First-principles data

PET-OMat-S (machine-learned potential) run on Ga3AlSb2As2 (space group Fmm2, No. 42) finished: incompressibility = 52 GPa
MACE-MPA-0 (machine-learned potential) run on anatase titanium dioxide (space group I41/amd, No. 141), neutral interstitial hydrogen atom, O-rich limit, 30-atom supercell finished: formation energy = 0.12 eV
PW91 run on L12 Cu3Pd finished: mean density of states in a window of roughly ±0.2 eV centred on EF = 0.371 states/eV per atom, mean carrier speed at the Fermi energy = 6.296 10⁵ m/s
PBE run on Sn2GeS5Se, nanosheet (remark: doubtful: the cell and its end members may not have kept one structure) finished: ΔE_mix vs. isostructural 2D Sn3S5Se and 2D Ge3S5Se = 11.53 meV atom⁻¹